Formula & Method & Remark & Theoretical band gap E_g of the slab [eV] \\
\hline
a-SiO2/largely crystalline HfO2 with a layer of (Ga,Sc)O_x, Ga:Sc = 50:50, at 3.6×10¹⁴ cations/cm² & r2SCAN with HSE06's opening & a learned potential made the glass; this method failed its lab check & 5.022 \\
amorphous SiO2/predominantly crystalline HfO2 with an oxide layer of 50% aluminum and 50% phosphorus & r2SCAN with HSE06's opening & a learned potential made the glass & 4.778 \\
amorphous SiO2/predominantly crystalline HfO2 with an oxide layer of 50% barium and 50% lithium & r2SCAN with HSE06's opening & a learned potential made the glass & 4.729 \\
amorphous SiO2/predominantly crystalline HfO2 with an oxide layer of 75% tantalum and 25% beryllium & r2SCAN with HSE06's opening & a learned potential made the glass & 4.743 \\
amorphous SiO2/predominantly crystalline HfO2 with an oxide layer of 50% lutetium and 50% thallium & r2SCAN with HSE06's opening & a learned potential made the glass & 4.229 \\
a-SiO2/largely crystalline HfO2 with a layer of (Ta,Y)O_x, Ta:Y = 50:50, at 3.6×10¹⁴ cations/cm² & r2SCAN with HSE06's opening & a learned potential made the glass; this method failed its lab check & 4.892 \\
a-SiO2/largely crystalline HfO2 with a layer of (Ag,Y)O_x, Ag:Y = 50:50, at 10.9×10¹⁴ cations/cm² & r2SCAN with HSE06's opening & a learned potential made the glass; this method failed its lab check & 3.244 \\
amorphous SiO2/predominantly crystalline HfO2 with an oxide layer of 75% scandium and 25% barium & r2SCAN with HSE06's opening & a learned potential made the glass & 4.943 \\
amorphous SiO2/largely crystalline HfO2 with an oxide layer of 75% Pr and 25% Sc & r2SCAN with HSE06's opening & a learned potential made the glass; 4f levels left out & 4.914 \\
a-SiO2/mostly crystalline HfO2 interface with a layer of V oxide at a coverage of 10.9×10¹⁴ cations/cm² & r2SCAN with HSE06's opening & a learned potential made the glass; this method failed its lab check & 2.736 \\
amorphous SiO2/predominantly crystalline HfO2 with an oxide layer of 75% holmium and 25% germanium & r2SCAN with HSE06's opening & a learned potential made the glass; 4f levels left out & 4.932 \\
amorphous SiO2/predominantly crystalline HfO2 with an oxide layer of 75% boron and 25% titanium & r2SCAN with HSE06's opening & a learned potential made the glass & 4.435 \\
amorphous SiO2/predominantly crystalline HfO2 with an oxide layer of 50% barium and 50% calcium & r2SCAN with HSE06's opening & a learned potential made the glass & 4.837 \\
amorphous SiO2/largely crystalline HfO2 with an oxide layer of Ti, at 10.9×10¹⁴ cations/cm² & r2SCAN with HSE06's opening & a learned potential made the glass; this method failed its lab check & 4.192 \\
amorphous SiO2/largely crystalline HfO2 with an oxide layer of 75% Lu and 25% Dy & r2SCAN with HSE06's opening & a learned potential made the glass; 4f levels left out & 4.972 \\
amorphous SiO2/largely crystalline HfO2 with an oxide layer of 50% Nb and 50% P & r2SCAN with HSE06's opening & a learned potential made the glass & 4.009 \\
amorphous SiO2/largely crystalline HfO2 with an oxide layer of 75% Zr and 25% Nd & r2SCAN with HSE06's opening & a learned potential made the glass; 4f levels left out & 4.934 \\
amorphous SiO2/predominantly crystalline HfO2 with an oxide layer of 75% niobium and 25% thorium & r2SCAN with HSE06's opening & a learned potential made the glass & 4.303 \\
amorphous SiO2/largely crystalline HfO2 with an oxide layer of 75% Dy and 25% Sc & r2SCAN with HSE06's opening & a learned potential made the glass; 4f levels left out & 4.986 \\
amorphous SiO2/predominantly crystalline HfO2 with an oxide layer of 75% thorium and 25% magnesium & r2SCAN with HSE06's opening & a learned potential made the glass & 5.032 \\